rev-vdW-DF2 run on Al3Ta(110)-Al surface carrying an atomic Cl adlayer, 1.4 nm² cell (remark: not checked against measurements; the surface itself rearranges; at best metastable in rev-vdW-DF2; lies above a mixture of thinner and denser layers in rev-vdW-DF2; may be far too high, as forms that rebuild the surface were set aside) finished: mean formation energy per adsorbate (10.8 per nm², against Cl2(g)) = -1.95 eV, mean formation energy per adsorbate (11.5 per nm², against Cl2(g)) = -1.86 eV